Simulation summary

crystal, symmetry, functional, CIELAB lightness, CIELAB a*, b* value, C* value in CIELAB color space
rhombohedral La2Ga2Se, R-3m, r2SCAN+rVV10, 73, 1, 6, 6
orthorhombic Ta14NbIr, Cmmm, DFT-r2SCAN, 78, 1, 3, 3
cubic scandium antimonide, Pm-3m, DFT-r2SCAN, 75, 1, -3, 3
monoclinic Sc3Ni2Sn4, C2/m, DFT-r2SCAN, 75, -1, -1, 2
monoclinic CaCuZn, C2/m, DFT-r2SCAN, 87, -4, 5, 6
cubic ScPdAgAl, F-43m, DFT-r2SCAN, 72, 12, 13, 18
orthorhombic TbPdGe2, Immm, DFT-r2SCAN, 77, 2, 2, 3
tetragonal Zr2Rh4Pt2B, I4/mmm, DFT-r2SCAN, 77, 2, -5, 6
tetragonal Ba2AgZn4Si3, P-4m2, DFT-r2SCAN, 78, -2, 0.00, 2
Cu2ScTe3, C2/m, r2SCAN+rVV10, 64, -2, 0.00, 2
tetragonal Ta5AlGe2, I4/mcm, DFT-r2SCAN, 76, -1, 4, 4
tetragonal Hf3Re2Zn, P4/mmm, DFT-r2SCAN, 72, -1, -8, 8